Calculated properties

[DD-RSH-CAM] orthorhombic zirconium oxide (space group No. 29), C_Zr defect: closest carbon–oxygen distance, charge state 0 = 1.26 Å, C displacement from the ideal lattice site, charge state 0 = 1.31 Å, closest carbon–oxygen distance, charge state -2 = 1.28 Å, C displacement from the ideal lattice site, charge state -2 = 1.66 Å
[DD-RSH-CAM] corundum-type gallia, C_Ga defect: closest carbon–oxygen distance, charge state +1 = 1.28 Å, C displacement from the ideal lattice site, charge state +1 = 0.84 Å
[DFT-r2SCAN] B-Nb2O5 (space group C2/c), interstitial C: closest carbon–oxygen distance, charge state +4 = 1.27 Å, closest carbon–oxygen distance, charge state +3 = 1.27 Å, closest carbon–oxygen distance, charge state 0 = 1.24 Å
[DFT-HSE06] tetragonal PbTiO3 (space group P4mm), C on O's site, on the 2c site with 2 Ti neighbours at a mean 1.97 Å: closest carbon–oxygen distance, charge state +4 = 1.27 Å, C displacement from the ideal lattice site, charge state +4 = 0.87 Å, closest carbon–titanium distance, charge state -2 = 1.97 Å, C displacement from the ideal lattice site, charge state -2 = 0.14 Å